{"formula": "O vacancy near the interface of ZrO2/SiO2 on the Si(001) substrate", "case": "a-SiO2 on the top Si(001) face, 2.2 Å into the SiO2 from interface 1, site coordination 2 Si", "xc": "DFT-HSE06", "remark": "one site in one model; one charge is only metastable; not converged with the cell's size; this method missed its lab check", "(+1/0) charge transition level above the Si VBM [eV]": -0.96, "E_CBM(Si) − ε(+1/0) [eV]": 2.08, "trap energy E_T − E_V for the +1/0 transition, with respect to the a-SiO2 valence band [eV]": 2.83, "conduction band minimum of amorphous SiO2 minus the (+1/0) charge transition level [eV]": 4.64, "trap energy E_T − E_V for the +1/0 transition, with respect to the a-ZrO2 valence band [eV]": 2.13, "conduction band minimum of amorphous ZrO2 minus the (+1/0) charge transition level [eV]": 2.93}
{"formula": "NiSi2", "sg": "Fm-3m", "case": "suspended (111)-oriented film, 1.24 nm in thickness,, 12-atomic-layer slab, both surfaces Si-terminated, unrelaxed spacing of 0.78 Å to the subsurface Ni layer, ordered F adlayer (8 atoms/nm²) on the top surface, T = 300 K, transport along [10-1]", "xc": "DFT-r2SCAN", "remark": "not checked against measurements", "ballistic conductance normalised to width [G₀/nm]": 6.90, "ballistic conductance per unit area [×10¹⁵ S/m²]": 0.430, "ratio of ballistic conductance per cross-sectional area to that of the bulk": 0.780, "electrical conductivity normalized to the bulk value for the same constant relaxation time": 0.740, "ballistic conductance ratio G/G_clean (same crystallographic direction)": 0.897}
{"formula": "CH3CH2I(a) → C2H5(a) + I(a) on the Ni(111) facet", "xc": "rev-vdW-DF2", "remark": "this method missed its lab check; only an estimate, as no saddle converged", "intrinsic activation energy of the surface step, from the adsorbed reactant [eV]": 0.51, "transition-state energy relative to the gas-phase reactant [eV]": -0.59}
{"formula": "polar orthorhombic Hf0.5Zr0.5O2 (space group 29) with a cation-site Ti fraction of 6.25%", "case": "(111) layer under equibiaxial strain of -2%, one Hf15Zr15Ti2O64 special quasi-random cell, domain-wall-free switching with interchange of spacer and polar sublayers", "xc": "DFT (LDA)", "remark": "not checked against measurements", "polarisation switching barrier [meV per formula unit]": 47.4, "ΔE between final and initial polarization states, E_final − E_initial, with dopants kept on their original sites [meV per formula unit]": -0.3, "ferroelectric polarization P_s along c, half of the total reversal 2P_s [μC cm⁻²]": 61.6}
{"formula": "Zr2Zn", "sg": "I4/mmm", "xc": "r2SCAN+rVV10//rev-vdW-DF2", "remark": "not checked against measurements; has imaginary modes", "Δ_fH at T = 298 K within the harmonic approximation [eV/atom]": -0.209}
{"formula": "H interstitial in amorphous In-Ga-Zn-O (In:Ga:Zn = 1:3:2)", "case": "simulation cell of 168 atoms, sample ID 6", "xc": "HSE06 (relaxed in HSE06)", "remark": "a learned potential made the glass; the activation energy is too high, to judge by measurements", "long-range migration enthalpy E_m from the ground-state site, q = +1 [eV]": 1.19}
{"formula": "an isolated pair of neutral Be and Pb atoms", "case": "lowest electronic state found, relative to the separate atoms", "xc": "scalar-relativistic CCSD(T)", "remark": "not checked against measurements; lacks spin-orbit coupling, which matters here", "interaction energy at a separation of 0.8 Å [eV]": 126.8, "interaction energy at a separation of 0.9 Å [eV]": 80.79, "interaction energy at a separation of 1 Å [eV]": 53.01, "interaction energy at a separation of 1.1 Å [eV]": 35.50, "interaction energy at a separation of 1.2 Å [eV]": 24.17, "interaction energy at a separation of 1.3 Å [eV]": 16.61}
{"formula": "F on O's site in amorphous In-Ga-Zn oxide (In:Ga:Zn = 5:1:6)", "case": "at an O site originally bonded to Ga at 1.87 Å, Zn at 2.02 Å, Zn at 2.10 Å, Zn at 2.14 Å", "xc": "HISS", "remark": "a learned potential made the glass; not checked against measurements; one site in one model; may include the glass's own relaxation", "(1+/1-) defect level below the bottom of the conduction band [eV]": -0.57}
{"formula": "reactant complex of the gas-phase reaction HfCp2Cl2 + SiH(OSiH3)3 → Hf(Si(OSiH3)3)Cp2Cl + HCl", "case": "singlet; second reactant: a molecular model of a hydride; surface modeled: silica", "xc": "ωB97X-D3(BJ)", "interatomic distance R(Hf-Cl) for the bond cleaved during the reaction [Å]": 2.43, "hafnium-chlorine bond order from Mayer analysis for the bond that the reaction breaks": 0.92, "interatomic distance R(H-Si) for the bond cleaved during the reaction [Å]": 1.47, "hydrogen-silicon bond order from Mayer analysis for the bond that the reaction breaks": 0.95, "hafnium–silicon distance for the bond that the reaction forms [Å]": 4.72, "Mayer bond order (MBO) of the Hf–Si bond created during the reaction": 0.00}
{"formula": "amorphous In-Ga-Zn oxide (In:Ga:Zn = 1:1:2)", "case": "Zn atom (bonded to 4 O; 3.63 Å from the defect) at an O vacancy holding two H (charge 0; as two H on metals; the missing O was bonded to 3 In and 1 Zn; nearest metals In at 2.1 Å, Zn at 2.3 Å, In at 2.5 Å, In at 2.6 Å and Zn at 3.4 Å)", "xc": "HSE06 on r2SCAN geometries", "remark": "such values missed their lab check; a learned potential made the glass; includes a lasting rearrangement of the glass", "electric quadrupole interaction constant C_Q(⁶⁷Zn) [MHz]": -24.8}
{"formula": "formation of Ir(CO)3 and HCl from IrCl(CO)3 and a free H atom via gas-phase abstraction", "xc": "ωB97M-V//ωB97X-D3(BJ)", "remark": "this method missed its lab check on activation energies; strong spin-orbit coupling is left out", "activation enthalpy ΔH‡ at 298 K for the doublet pathway from isolated reactants [kJ/mol]": -26.8}
{"formula": "amorphous indium gallium oxide with an atomic In:Ga ratio of 2:1", "case": "O atom (bonded to 2 In and 1 Ga; 3.17 Å from the defect) at an O vacancy holding one H (charge -1; as H on metal; the missing O was bonded to 2 In and 1 Ga; nearest metals In at 1.4 Å, In at 1.9 Å, Ga at 2.2 Å, In at 3.4 Å and In at 3.4 Å)", "xc": "HSE06 on r2SCAN geometries", "remark": "such values missed their lab check; a learned potential made the glass; metals trap two of the electrons, and in HSE06 such forms are almost never as stable as charge +1", "oxygen-17 quadrupolar coupling C_Q [MHz]": 4.80}
{"formula": "gas-phase dissociative ionization e⁻ + MgCp(SH) → Mg(SH) + Cp⁺ + 2 e⁻", "xc": "PBE0-D3(BJ)//ωB97X-D3(BJ)", "remark": "not checked against measurements", "thermochemical threshold E_th(0 K) [eV]": 11.69}
{"formula": "α-quartz GeO2", "sg": "P3121", "case": "B on Ge's site, charge 0, spin 1/2, about C1 symmetry, nucleus: O with 1 Ge at 1.78 Å, with the most spin", "xc": "DD-PBE0 on HSE06 geometries", "¹⁷O isotropic hyperfine coupling constant [MHz]": -43.2, "axial component of the ¹⁷O hyperfine tensor, (A∥ − A_iso)/2 [MHz]": -139, "nuclear quadrupole coupling constant of ¹⁷O [MHz]": -15.2, "Voronoi spin population of the atom [electrons]": 0.969}
{"formula": "hydroxylated α-Al2O3(0001) (15.3 bridging OH/nm²)", "case": "surface O atom (bonded to H and 2 Al, and to Al of the adsorbate; donating 2 H bonds to O; 0.1 Å above the adsorbate-free surface's top heavy atom) beside intact adsorbed AlMe2Cl, surface coverage 0.73 nm⁻²", "xc": "r2SCAN+rVV10", "length of the O–H bond [Å]": 0.99, "O-Al bond length (min) [Å]": 1.91, "length of the longest oxygen–aluminum bond [Å]": 2.14, "length of the O-Al bond to the adsorbed species [Å]": 1.90, "H···O length of the shortest donated hydrogen bond [Å]": 1.97}
{"formula": "MgO", "sg": "Fm-3m", "case": "P on O's site, net spin 1 μB at charge 0 and 0 μB at charge -1", "xc": "DFT-r2SCAN", "mass-weighted structural difference ΔQ = (Σ m_i ΔR_i²)^½ between charge states 0 and -1 [amu^½ Å]": 1.28, "maximum atomic displacement between charge states 0 and -1 [Å]": 0.08}